Simulation summary

Mg2Rh3O8 [C2/m] (at 300 K) was studied in r2SCAN meta-GGA, where its median free path of the heat carriers equals 32 nm, its median group velocity of heat-carrying phonons equals 3.1 km s⁻¹ and its κ-weighted median phonon relaxation time equals 9.5 ps. Within r2SCAN+rVV10, BaCu2S3SeSn [P1] (at 300 K) is found to have a median free path of the heat carriers of 20 nm, a median group velocity of heat-carrying phonons of 1.7 km s⁻¹ and a κ-weighted median phonon relaxation time of 10 ps. Within r2SCAN meta-GGA, alpha-O5TiY2 (at 300 K) is found to have a median free path of the heat carriers of 59 nm, a median group velocity of heat-carrying phonons of 3.6 km s⁻¹ and a κ-weighted median phonon relaxation time of 15 ps. Mn3Sn2 [Pnma] (at 300 K) was studied in r2SCAN meta-GGA, where its median free path of the heat carriers equals 28 nm, its median group velocity of heat-carrying phonons equals 2.4 km s⁻¹ and its κ-weighted median phonon relaxation time equals 10 ps. AgFeO2 (silver iron oxide) [C2/c] (at 600 K) was studied in r2SCAN+U, where its median free path of the heat carriers equals 4.5 nm, its median group velocity of heat-carrying phonons equals 3.1 km s⁻¹ and its κ-weighted median phonon relaxation time equals 1.5 ps. Mg3Se2Te [Cc] (at 300 K) was studied in r2SCAN+rVV10, where its median free path of the heat carriers equals 110 nm, its median group velocity of heat-carrying phonons equals 2.2 km s⁻¹ and its κ-weighted median phonon relaxation time equals 47 ps. CsS2Tb [R-3m] (at 300 K) was studied in r2SCAN+rVV10, where its median free path of the heat carriers equals 27 nm, its median group velocity of heat-carrying phonons equals 1.9 km s⁻¹ and its κ-weighted median phonon relaxation time equals 13 ps. Within r2SCAN meta-GGA, Cu2FeS4Si [Pmn21] (at 300 K) is found to have a median free path of the heat carriers of 150 nm, a median group velocity of heat-carrying phonons of 2.7 km s⁻¹ and a κ-weighted median phonon relaxation time of 43 ps. Within r2SCAN+rVV10, stannite Cu2HgSiTe4 [I-42m] (at 300 K) is found to have a median free path of the heat carriers of 73 nm, a median group velocity of heat-carrying phonons of 1.7 km s⁻¹ and a κ-weighted median phonon relaxation time of 36 ps. FLa2NTe [I-4m2] (at 600 K) was studied in r2SCAN meta-GGA, where its median free path of the heat carriers equals 7.4 nm, its median group velocity of heat-carrying phonons equals 2.2 km s⁻¹ and its κ-weighted median phonon relaxation time equals 3.4 ps. Within r2SCAN+U, B2Ba2CoO6 [C2/m] (at 600 K) is found to have a median free path of the heat carriers of 3.0 nm, a median group velocity of heat-carrying phonons of 2.3 km s⁻¹ and a κ-weighted median phonon relaxation time of 1.3 ps. Within r2SCAN meta-GGA, SnNb2O6 (tin niobate) [R3m] (at 300 K) is found to have a median free path of the heat carriers of 1.8 nm, a median group velocity of heat-carrying phonons of 1.7 km s⁻¹ and a κ-weighted median phonon relaxation time of 1.0 ps.